Calculated properties

La2AuCu, (110)-oriented film, about 8 Å thick (on the ordered crystal's own axes), with Ag for the outermost Au
functional: HSE
calculated band gap: 0.00 eV

SrScAg2 in P4/mmm, No. 123, In_{Ag} center, 1 in 16
functional: r²SCAN
density of states within about 0.4 eV of the Fermi level: 0.744 states/eV per atom

CrRh3 in Pm-3m, (111) surface, 4.3 Å film
functional: DFT-LDA
remark: doubtful
density of states within about 0.2 eV of the Fermi level: 1.675 states/eV per atom

Sc3Ru2Au in P4/mmm, No. 123, neutral C_{i} center, 24-atom cell, from the pure elements
functional: optB88-vdW
remark: doubtful: it includes the strain energy of another functional's geometry
formation energy: 0.93 eV

CsK2NaAu2As2 in Pm, No. 6
functional: GGA-PBEsol
mean electron effective mass: 0.21 electron masses

Mo2S3Te in C2/m, No. 12
functional: r2SCAN+D3(BJ)-ATM
remark: doubtful
mean electron effective mass: 0.66 electron masses

CaNiSi3 (100) surface in I4mm, No. 107, 6.1 Å film
functional: r²SCAN
surface energy: 1.08 J/m²

LaYAu2Ge2 in Imm2, No. 44
functional: BEEF-vdW
remark: doubtful: it includes the strain energy of another functional's geometry
energy of mixing from LaAuGe and YAuGe in the P63/mmc structure: 12.93 meV/atom

Y5PtSe4 in I4/mmm, (100) surface, 6.0 Å film
functional: PET-OMat-S (machine-learned potential)
surface energy: 0.91 J/m²

Sc3HfAl8 in R3m, No. 160, Mg_{Sc} center (next to 12 Al, 1 Hf and 3 Sc), 1 in 12
functional: r²SCAN
density of states within about 0.4 eV of the Fermi level: 0.462 states/eV per atom

layered perovskite distrontium ruthenate in I4/mmm, No. 139, Bi_{Ru} center, 1 in 5
functional: HSE
remark: doubtful: the cell isn't fully relaxed
density of states within about 0.4 eV of the Fermi level: 0.151 states/eV per atom

Pd4Au5 in I4/mmm
functional: HSE
density of states within about 0.2 eV of the Fermi level: 0.271 states/eV per atom

Zr3PdCu2Al3 in P-62m, No. 189, Zn_{Cu} center, 1 in 12
functional: HSE
density of states within about 0.4 eV of the Fermi level: 0.378 states/eV per atom

VRu2Ga in Fm-3m, Fe substituting for Ru, 1 in 16
functional: GGA-PBEsol
substitution energy: 0.38 eV

ZrIrSb in P-42m
functional: GGA-PBEsol
density of states within about 0.4 eV of the Fermi level: 0.334 states/eV per atom
shear modulus (Hill average): 61.98 GPa
Young's modulus (Hill average): 163.5 GPa
elastic constant C11: 244.5 GPa
elastic constant C12: 105.8 GPa
elastic constant C13: 104.3 GPa

ZrZnInAl in Pmmm, No. 47, Mg_{In} center, 1 in 8
functional: r²SCAN
remark: doubtful
substitution energy: 0.03 eV

Au2Cu3InSn6 in P-3m1, (10-10) surface, 3.7 Å film
functional: r²SCAN
mean distance to the nearest neighbour: 2.648 Å
distance between the film's outermost nuclei: 2.277 Å
shortest distance between two atoms: 2.621 Å

GaAlTe3 in Cc, No. 9
functional: HSE
hole mass (harmonic mean over directions): 0.352 m_e

PdTl2Br2Cl4 (100) surface in I4/mmm, No. 139, 6.9 Å film
functional: r²SCAN
ionization potential: 7.26 eV

La2FeIr4Ge3 in P-4m2, No. 115
functional: PBEsol+DMFT
remark: not the ground state
largest lasting moment of a d shell in the paramagnet: 2.333 μB
largest instantaneous moment of a d shell: 2.634 μB

Ti3Au4 in I4/mmm, No. 139
functional: GGA-PBEsol
net magnetic moment: 0.04 μB per atom

Nb2CN in P63/mmc, No. 194, B_{C} center, 1 in 8
functional: r2SCAN+SOC
substitution energy: 0.33 eV

Rh2In2Sn in P4/mbm, (100) surface, 10.6 Å film
functional: r²SCAN
surface energy: 1.23 J/m²

TiNi9Zn2 in P4/mmm, No. 123, neutral v_{Ni} center (site 3 of 4), 48-atom cell
functional: vdW-DF2
density of states within about 0.4 eV of the Fermi level: 1.084 states/eV per atom
spin polarisation near the Fermi level: -21.96 %
net spin moment of the cell: 7.832 μB
largest spin moment on one atom: 0.390 μB